Q: What does DFT-PBEsol give for a (11-20) slab of Si3C (space group R3m) (9.9 Å film)?
A: The surface formation energy is 1.0 J/m^2.

Task: estimate the DFT-PBEsol result for ZrNiSi2 (space group Pmn21).
Answer: electronic DOS in a window of about ±0.2 eV centered on the Fermi energy 0.304 states/eV per atom

Task: estimate the DFT (r2SCAN) result for C15 Al2Sc.
Answer: cell volume per atom 18 Å3/atom

Q: What does DFT-PBEsol give for the (11-20) surface of Al2AsSb (space group R3m) (10.5 Å film)?
A: The surface formation energy is 0.6 J/m^2.

Q: What does AM05 give for a neutral Mo-on-Nb antisite in NbMoN2 (space group P-6m2) (48-atom cell, from the pure elements) (remark: doubtful: it includes the strain energy of another functional's geometry)?
A: The energy of formation is 1.7 eV.

Q: What does DFT-PBE give for germanium-I?
A: The Poisson's ratio (Hill) is 0.200, the v_L (polycrystal) is 4.864 km s⁻¹, the aggregate shear-wave velocity V_S is 2.978 km s⁻¹ and the Debye temperature Θ_D from the average sound velocity is 339.0 K.
Experiment gives it a Poisson's ratio of 0.26 (296 K), a longitudinal speed of sound of 5.32 km/s, a transverse speed of sound of 3.1 km/s (293 K) and a Debye temperature of 374 K (diamond, 300 K).

Task: estimate the DFT-PBEsol result for RuMnLaSi2 (space group I-4m2).
Answer: electronic DOS in a window of about ±0.2 eV centered on the Fermi energy 0.492 states/eV per atom, spin polarisation in the vicinity of the Fermi level -4.20 % and maximum site-projected spin moment 2.520 μB

Q: What does DFT-PBEsol give for a neutral H interstitial in ZrN (space group P63/mmc) (under +0.8% of biaxial strain in the (0001) plane, 36-atom cell)?
A: The largest displacement magnitude among host-lattice atoms is 0.044 Å.